r²SCAN+rVV10 predicts that monoclinic LaPO₄ has a calculated widest gap near the Fermi level of 5.466 eV and a calculated gap between filled and empty levels of 5.466 eV. In experiments on it, the band gap is 8.7 eV.